DFT results

According to r²SCAN+rVV10, tetragonal (P42/nmc) HfO2 with Ce on 6.25% of the cation sites, the dopants occupying adjacent cation planes in turn, normal to the b axis of the polar phase (Hf30Ce2O64 supercell, cell shape and volume relaxed to zero stress) has a shortest edge of the pseudocubic cell of 5.070 Å, a middle edge of the pseudocubic cell of 5.072 Å and a longest edge of the pseudocubic cell of 5.195 Å.